{"formula": "α-Co", "case": "Ni_{Co} defect", "xc": "RPBE", "remark": "this method missed its lab check", "formation energy relative to the unstrained crystal at -1.5% hydrostatic volume strain [meV]": 1, "formation energy relative to the unstrained crystal at +1.5% hydrostatic volume strain [meV]": -1, "strain-induced change in formation energy, (001) biaxial strain of -2% [meV]": 7, "strain-induced change in formation energy, (001) biaxial strain of +2% [meV]": -11, "change in defect formation energy at -1% strain under uniaxial stress along [100] [meV]": 2, "change in defect formation energy at +1% strain under uniaxial stress along [100] [meV]": -1}
{"formula": "transition state for the gas-phase ligand-exchange reaction GaF3 + SiH2Cl2 → GaClF2 + SiH2ClF", "case": "via the spin-singlet route", "xc": "ωB97X-D3(BJ)", "imaginary frequency ν‡ (absolute value) [1/cm]": 169, "sum of Hirshfeld charges on the atoms of the first reactant [e]": -0.09}
{"formula": "Br adatom on the Si-terminated (10-12) surface of TaSi2", "xc": "optB88-vdW//rev-vdW-DF2", "remark": "the same calculation in rev-vdW-DF2 missed its lab check on binding energies", "ΔG of adsorption at 200 °C and a pressure of 10 Pa, harmonic adsorbate model [eV]": -2.11, "ΔG of adsorption at 300 °C and a pressure of 10 Pa, harmonic adsorbate model [eV]": -1.91, "ΔG of adsorption at 400 °C and a pressure of 10 Pa, harmonic adsorbate model [eV]": -1.70}
{"formula": "wurtzite-structure AlN containing 16.7 at.% calcium and 16.7 at.% hafnium relative to total cations", "case": "film orientation (0001), -1% biaxial strain, Al32Ca8Hf8N48 simulation cell, one quasi-random structure", "xc": "r2SCAN", "remark": "not checked against measurements", "longitudinal wave velocity along the c axis at constant electric displacement [km s⁻¹]": 7.45}
{"formula": "freestanding (001)-oriented tetragonal HfO2 (P42/nmc) thin film with a thickness of 8 cation layers", "case": "hkl in the 3.6 × 3.6 × 5.2 Å cell setting, 2 H2O/25 Å² adsorbed on each face", "xc": "r2SCAN on r2SCAN+rVV10 geometries", "remark": "not checked against measurements; it may have no barrier to the lower form; only metastable", "formation energy relative to monoclinic P21/c bulk and gas-phase H2O at 0 K [meV per cation]": 180.8}
{"formula": "interstitial O atom in a stack of amorphous SiO2 between two Mo(110) electrodes, with 1.8 excess O atoms per nm²", "case": "distance 7.6 Å to the electrode's outermost atomic plane, interface 1, in the a-SiO2 layer, 8.9×10¹³ cm⁻²", "xc": "r2SCAN", "remark": "one site in one model; the defect moves or rebonds away from this site; includes another atom's leaving its site; includes a wider rearrangement of the stack; a lone defect's would differ; only one void was searched; not checked against measurements", "E_form (EF = electrode Fermi level, μ referenced to molecular O2) [eV]": -3.98}
{"formula": "oxygen vacancy (V_O) in amorphous indium gallium zinc oxide with In:Ga:Zn = 1:1:2", "case": "model 5 (162 atoms/cell)", "xc": "HSE06 (relaxed in HSE06)", "remark": "a learned potential made the glass; not checked against measurements", "long-range diffusion barrier relative to the most stable site, q = +2 [eV]": 1.27}
{"formula": "gas-phase dissociation CuCp(C2Me2)⁻ → Cu(C2Me2)⁻ (as loosely held pieces) + Cp", "case": "C2Me2: 2-butyne", "xc": "ωB97M-V//ωB97X-D3(BJ)", "remark": "not checked against measurements; the ion is at best metastable; a dipole-bound anion wouldn't show in this basis", "dissociation energy at 0 K [eV]": 2.64}
{"formula": "isolated neutral Co–Zr atom pair", "case": "lowest electronic state obtained, classical binary collision, repulsive part of the potential only, energy in the centre-of-mass frame", "xc": "scalar-relativistic PBE0", "remark": "not checked against measurements", "momentum-transfer cross section at 100 eV [Å²]": 3.54, "momentum-transfer cross section at 300 eV [Å²]": 2.32, "momentum-transfer cross section at 1000 eV [Å²]": 1.35, "momentum-transfer cross section at 3000 eV [Å²]": 0.709}
{"formula": "amorphous In-Ga-Zn oxide (In:Ga:Zn = 3:1:1)", "case": "O atom (bonded to 2 In and 1 Ga; 3.37 Å from the defect) at an O vacancy (charge +2; the missing O was bonded to 4 In; nearest metals In at 2.4 Å, Ga at 2.4 Å, In at 2.6 Å, In at 2.7 Å and In at 2.7 Å)", "xc": "r2SCAN", "remark": "such values missed their lab check; a learned potential made the glass; the structure isn't a minimum in HSE06", "NQCC C_Q for ¹⁷O [MHz]": 3.15, "quadrupolar asymmetry parameter ηQ": 0.81}
{"formula": "free-standing ZrO2 slab (parent phase: polar orthorhombic Pca21, orientation: (110), cation layers: 8)", "case": "c as the polar axis, biaxial strain of -3%, no adsorbates", "xc": "r2SCAN+rVV10", "remark": "not checked against measurements; it may have no barrier to the lower form; only metastable", "mean Bader charge of the cations in cation layer 1 from the higher-vacuum-level face [e]": 2.61, "mean Bader charge of the cations in cation layer 2 from the higher-vacuum-level face [e]": 2.65, "mean Bader charge of the cations in cation layer 3 from the higher-vacuum-level face [e]": 2.68, "mean Bader charge of the cations in cation layer 4 from the higher-vacuum-level face [e]": 2.68, "mean Bader charge of the cations in cation layer 5 from the higher-vacuum-level face [e]": 2.67, "mean Bader charge of the cations in cation layer 6 from the higher-vacuum-level face [e]": 2.68}
{"formula": "gaseous In(O2CH)3⁻", "case": "doublet, anion of: tris(formato)indium", "xc": "ωB97X-D3(BJ)", "vibrational zero-point energy [eV]": 1.874}
{"formula": "HN(CH3)2 adsorbed on Mo(110)", "xc": "detailed balance with unit sticking on optB88-vdW//rev-vdW-DF2", "remark": "the same calculation in rev-vdW-DF2 missed its lab check on binding energies", "log10 of the desorption rate constant in s⁻¹ at 200 °C": 3.3, "log10 of the desorption rate constant in s⁻¹ at 300 °C": 5.6, "log10 of the desorption rate constant in s⁻¹ at 400 °C": 7.2}
{"formula": "reaction HCl* → Cl* + H* on Mo/N-terminated β-Mo2N(001)", "xc": "rev-vdW-DF2", "remark": "not checked against measurements", "reaction energy E_rxn, non-interacting separate adsorbates [eV]": -2.00}
{"formula": "Zr", "sg": "P63/mmc", "case": "one nitrogen atom captured by a single vacancy, N coordination: 5 Zr, incl. E_f(vacancy), N source: NH3, H2 released", "xc": "PBEsol on rescaled r2SCAN geometries", "remark": "not checked against measurements; a site further from the vacancy may bind it more", "E_sol (no ZPE) [eV]": -0.09, "solution energy E_sol with r²SCAN ZPE [eV]": -0.52}
{"formula": "methyl-functionalized amorphous SiO2 (model of SiOCH) with 2.8 Si-CH3/nm² and 1.4 OH/nm²", "case": "reaction O-H* + Ru(tmm)(CO)3 → O-Ru(CO)3(tmm·H)* (Ru(tmm)(CO)3 = tricarbonyl(trimethylenemethane)ruthenium) at a full inhibitor layer of benzoic acid (bound by PhCOOH + OH* → C7H5O2* + H2O; 0.7 per nm²), 1.45 nm² surface unit cell, gas-phase pressure of 10 Pa", "xc": "transition-state theory on HSE06-D3(BJ)//r2SCAN+rVV10", "remark": "not checked against measurements; one patch of a glass that a learned potential made; the slab may have a lower form; with estimated vibrations", "log10 of the forward rate constant from the adsorbed state (s⁻¹) at 250 °C": -6.1}
{"formula": "polar orthorhombic (Pca21) ZrO2 with Sc on 12.5% of the cation sites and compensating vacancies on 3.12% of the O sites", "case": "0 GPa, Zr28Sc4O62 quasirandom supercell, single configuration", "xc": "r2SCAN+rVV10", "remark": "the polar phase is strongly distorted", "mass density [g/cc]": 5.722, "effective phonon frequency of the polar modes [1/cm]": 256}
{"formula": "wurtzite-structure AlN with 50% of its cation sites occupied by Y", "case": "0 GPa, Al24Y24N48 quasirandom supercell, single configuration", "xc": "PBEsol", "longitudinal wave velocity along the c axis at constant electric displacement [km s⁻¹]": 6.94}
{"formula": "Si2H6 adsorbed on Si-terminated NbSi2(10-12) precovered with 5.2 I per nm²", "case": "1.53 nm² cell", "xc": "r2SCAN+rVV10//rev-vdW-DF2", "remark": "a rough estimate, and no saddle", "penetration barrier through the adlayer, relative to the gas-phase molecule [eV]": 0.16}
{"formula": "amorphous In-Ga-Zn oxide (In:Ga:Zn = 2:1:1)", "case": "O atom (bonded to 3 In and 1 Ga; 2.61 Å from the defect) at interstitial H (charge -1; as H on metal; nearest metals Ga at 1.5 Å, In at 2.3 Å, In at 2.9 Å, In at 3.1 Å and In at 3.3 Å)", "xc": "LAK on r2SCAN geometries", "remark": "such values missed their lab check; a learned potential made the glass; usually not the lowest form at this charge; includes a lasting rearrangement of the glass", "NQCC C_Q for ¹⁷O [MHz]": -2.56}
{"formula": "S in place of one Mo atom 4.1 Å below the Si-terminated Mo3Si(110) surface", "xc": "BEEF-vdW on rescaled rev-vdW-DF2 geometries", "remark": "the same calculation in rev-vdW-DF2 missed its lab check on pure metals", "substitutional formation energy E_f (μ_S from gaseous H2S minus H2, μ_Mo from bulk solid Mo) [eV]": 1.89}
{"formula": "the gas-phase reaction TaCl4 → TaCl3 + Cl", "xc": "r2SCAN+rVV10//PBE0-D3(BJ)", "remark": "a ground state's spin is unsure", "reaction enthalpy ΔrH at T = 298 K [kJ mol⁻¹]": 433.7}
{"formula": "diamond cubic Si", "case": "O_{i}-S_{Si} complex, defect charge +1, electron spin 1/2, point symmetry ~C1", "xc": "DD-PBE0 on HSE06 geometries", "total oxygen spin population [electrons]": 0.01, "total sulfur spin population [electrons]": 0.06, "total silicon spin population [electrons]": 0.94}
{"formula": "HfSiO4", "sg": "I41/amd", "case": "N_{O} defect, charge 0, spin 1/2, about Cs symmetry, nucleus: Si with 3 O at 1.62 Å and 1 N at 1.71 Å, 1.71 Å from the atom with the most spin", "xc": "HSE06", "remark": "the isotropic part lacks core polarization", "weakest principal silicon-29 hyperfine coupling [MHz]": 32.8, "²⁹Si principal hyperfine coupling constant (intermediate in magnitude) [MHz]": 33.7, "²⁹Si principal hyperfine coupling constant of largest magnitude [MHz]": 36.4}